DFT results

We ran r²SCAN on Sc3Pd2Ge4 (C2/m) and found that its mean interband ε2 from 800 to 2500 nm is 27.
When Ba2Ru2Ge2N (C2/m, #12) is calculated with r²SCAN, the mean interband ε2 from 800 to 2500 nm is 20.
We ran r2SCAN+rVV10 on LaYSb (P4/nmm) and found that its mean interband ε2 from 800 to 2500 nm is 18.
We ran r²SCAN on RhGaGe2 (Cmcm, #63) and found that its mean interband ε2 from 800 to 2500 nm is 29.
When GdTaSi (P4/nmm, #129) is calculated with r²SCAN, the mean interband ε2 from 800 to 2500 nm is 17.
We ran r²SCAN on Pd4AuZn5 (P4/mmm, #123) and found that its mean interband ε2 from 800 to 2500 nm is 22.
When SrAgGaSn2 (I-4m2) is calculated with r²SCAN, the mean interband ε2 from 800 to 2500 nm is 30.
When CaMnFeC2 (I-4m2, #119) is calculated with r²SCAN, the mean interband ε2 from 800 to 2500 nm is 19.
When BaSr4Al9 (R-3m) is calculated with r²SCAN, the mean interband ε2 from 800 to 2500 nm is 35.
We ran r²SCAN on CaPtSn3 (I4mm) and found that its mean interband ε2 from 800 to 2500 nm is 40.
We ran r²SCAN on ScHf2 (C2/c) and found that its mean interband ε2 from 800 to 2500 nm is 33.
We ran r²SCAN on TaAu3 (Pmmn, #59) and found that its mean interband ε2 from 800 to 2500 nm is 33.